DFT results

r²SCAN+rVV10 gives an I atom (in I2Si; bonded to Si) of reacted SiI4 (split into I2Si (on Co and Si) and 2 × I (on Co and Si)) on bare CoSi2(111), ending in a Si-Co-Si trilayer (coverage 0.91 per nm²) (remark: other products may be lower) a bond length I-Si of 2.46 Å and a height above the adsorbate-free surface's top heavy atom of 3.7 Å.